KOsGe₂ [#166] by r²SCAN+rVV10 => crystallographic density Dx 6.79 g/cm3, cohesive energy per atom 4.29 eV per atom, DOS at the Fermi level 0.30 per eV per atom
NpRh₂Al₂ [#139] by DFT (PBE) => formation enthalpy -0.55 eV per atom
Mn2MoSn [I4/mmm] by r2SCAN meta-GGA => net magnetization 0.00 μ_B/atom
Lu₆Co₂Ga [#71] by r2SCAN meta-GGA => crystallographic density Dx 10.35 g/cm3, formation energy with respect to competing phases 0 meV per atom, cohesive energy per atom 4.51 eV per atom, DOS at the Fermi level 0.73 per eV per atom